Calculated properties

With PBEsol, we obtain for HgLi2MgN2 (R3m, #160) an incompressibility of 94 GPa.
Calculations on C10H4I2N4S4 (P2_1/c, #14) with TM yield a harmonic mean of the directional hole effective masses of 0.880 m_e.